Calculated properties

Formula, Symmetry, Functional, Mass density [g/cc], Average nearest-neighbor distance [Å], Unit-cell edge length a [Å], Unit-cell parameter c [Å], Mean distance d_avg of the 4 nearest atoms from the Se site [Å]
MgCd5Se6, P3m1, r2SCAN meta-GGA, 5.158, 2.635, 4.321, 21.11, 2.644